Formula	Space group	Theory	Bulk modulus [GPa]
orthorhombic La6Al3ZnCd2	Cmmm, no. 65	PBEsol	51
trigonal Ge2SSe3	P-3m1, no. 164	rVV10	37
rhombohedral NiCoSe2	R-3m, no. 166	PBEsol	95
Ag2CdSiSe2Te2	C2	PBEsol0	52